Simulation summary

GaAu₃Ca₂ (Cm); DFT (r2SCAN); shear modulus: 20.3 GPa; Young's modulus: 55.7 GPa; Poisson ratio: 0.37; density: 9.41 g/cm³; hydrostatic bulk modulus: 69.1 GPa; universal anisotropy index: 0.66